First-principles data

MN12-SX gives triclinic C₈H₁₄O₄ in P1, no. 1 a calculated smallest direct gap of 6.904 eV. HSE06 gives trigonal Ba₃As₂S₈ in P3̄m1, no. 164 (under biaxial strain of +1.5% in the (0001) plane, other dimensions fixed) a calculated smallest direct gap of 2.401 eV, a hole mass (harmonic mean over directions) of 0.843 m_e and a median energy of the optical transitions of 7.340 eV.